First-principles data

crystal & space group & case & theory & remark & result \\
\hline
Fe$_3$AlO$_6$ & No. 146 & -0.8% uniaxial deformation along [0001] & rigid-ion Morse (force field) & - & energy relative to the unstrained cell 0.524 meV/atom; uniaxial stress, positive in tension -2.295 GPa \\
rock-salt SiC & Fm-3m & +3% biaxial strain in the (001) plane & PET-OMat-S (machine-learned potential) & - & energy relative to the unstrained cell 19.24 meV/atom; mean in-plane stress, positive in tension 10.86 GPa \\
alpha-GaN & - & (0001) biaxial strain, ε = +1% & PET-OMat-S (machine-learned potential) & - & energy relative to the unstrained cell 3.017 meV/atom; mean in-plane stress, positive in tension 4.039 GPa \\
HgLi2GeO4 & #20 & uniaxial [010] strain of +1.5% & SevenNet-0+D3(BJ) (machine-learned potential) & - & energy relative to the unstrained cell 0.697 meV/atom; uniaxial stress, positive in tension 1.186 GPa \\
2H-AlN & - & (0001) biaxial strain, ε$_∥$ = +3.6%, ε$_⊥$ = 0 & PBEsol & - & energy relative to the unstrained cell 40.19 meV/atom; mean in-plane stress, positive in tension 15.85 GPa \\
ordered SnS$_{1.75}$Se$_{0.25}$ & No. 160 & (10$\bar{1}$0) biaxial strain, ε = -0.8% & LDA & - & energy relative to the unstrained cell 0.944 meV/atom; mean in-plane stress, positive in tension -0.763 GPa \\
Zn4InGaO7 & P63/mmc & +1.2% biaxial strain in the (0001) plane & PBE & - & energy relative to the unstrained cell 2.546 meV/atom; mean in-plane stress, positive in tension 2.763 GPa \\
BaSrHf2O6 & Pmm2, no. 25 & +3% biaxial strain parallel to (100), zero out-of-plane strain & SevenNet-l3i5+D3(BJ) (machine-learned potential) & - & energy relative to the unstrained cell 29.85 meV/atom; mean in-plane stress, positive in tension 9.979 GPa \\
La$_2$Ru$_6$InSi$_3$ & No. 25 & -1.5% uniaxial deformation along [001] & PBEsol & doubtful & energy relative to the unstrained cell 1.418 meV/atom \\
MgZn$_2$In$_2$O$_6$ & No. 160 & (0001) biaxial strain, ε = +1.6% & PBEsol & - & energy relative to the unstrained cell 5.186 meV/atom; mean in-plane stress, positive in tension 4.154 GPa \\
Ti$_2$TaW$_3$ & No. 156 & (0001) biaxial strain, ε = +0.8% & PET-OMat-S (machine-learned potential) & - & energy relative to the unstrained cell 1.609 meV/atom; mean in-plane stress, positive in tension 1.895 GPa \\
GeSi2O6 & C2 & +2.4% uniaxial strain along [001], other dimensions held & PET-OMAD-S (machine-learned potential) & - & energy relative to the unstrained cell 2.215 meV/atom; uniaxial stress, positive in tension 2.207 GPa \\
ordered GaTe$_{0.5}$Se$_{0.5}$ & No. 187 & +1.6% uniaxial deformation along [1$\bar{1}$00] & SevenNet-0+D3(BJ) (machine-learned potential) & - & energy relative to the unstrained cell 1.034 meV/atom; uniaxial stress, positive in tension 0.769 GPa \\
Na2ScBiSb & P4/nmm & +2.4% biaxial strain in the (001) plane, other dimensions held & PET-OMat-S (machine-learned potential) & - & energy relative to the unstrained cell 10.90 meV/atom; mean in-plane stress, positive in tension 2.101 GPa \\
Hf$_2$ZrTi$_2$N$_5$ & No. 44 & (001) biaxial strain, ε$_∥$ = +3%, ε$_⊥$ = 0 & PET-OMAD-S (machine-learned potential) & - & energy relative to the unstrained cell 32.05 meV/atom; mean in-plane stress, positive in tension 15.20 GPa \\
Ru2GaP & P21 & -1% uniaxial strain along [001] & PBEsol & - & energy relative to the unstrained cell 0.776 meV/atom; uniaxial stress, positive in tension -1.788 GPa \\